Simulation summary

We ran r2SCAN+rVV10 on the reaction Mo(CO)6 → Mo(CO)5* + CO* at a full inhibitor layer of hexafluoroacetylacetone (enol) (bound by Hhfac → C5HO2F6* + ½ H2; 2.8 per nm²), less one molecule per cell, on bare TiN(100) surface (slab cell with a surface area of 1.78 nm²) (remark: its electronic state is in doubt) and found that its transition-state Bader charge of the reacting Ti atom is 1.88 e, its transition-state Bader charge of the reacting Mo atom is 1.43 e and its transition-state Bader charge of the reacting C atom is 1.05 e.
When the reaction MoCl5 → MoCl4* + Cl* at a full inhibitor layer of ethanol (bound by EtOH → C2H5O* + H*; 5.1 per nm²), less one molecule per cell, on clean (001) surface of C54-TiSi₂ (slab cell with a surface area of 1.57 nm²) is calculated with r2SCAN+rVV10 (remark: the inhibitors move aside, over an unknown barrier; the slab has a lower form), the transition-state Bader charge of the reacting Ti atom is 1.42 e, the transition-state Bader charge of the reacting Si atom is -0.45 e, the transition-state Bader charge of the reacting Mo atom is 1.34 e and the transition-state Bader charge of the reacting Cl atom is -0.61 e.